Computed values

tetragonal Ba2FeNbO6 (barium ferroniobate) (P4/mmm, tetragonal), (110) biaxial strain, ε_∥ = -3%, ε_⊥ = 0 by AM05 (remark: not the ground state) -> density of states within about 0.2 eV of the Fermi energy 0.259 states/eV per atom, spin polarization near the Fermi level -36.59 %, largest single-site spin moment (m_max) 2.971 μ_B, energy relative to the unstrained structure 24.02 meV atom⁻¹, average of the two in-plane principal stresses (tension taken as positive) -10.32 GPa
tetragonal BiSrNO2 (I4/mcm, tetragonal), at p = 7.5 GPa by AM05 (remark: doubtful) -> density of states within about 0.2 eV of the Fermi energy 0.313 states/eV per atom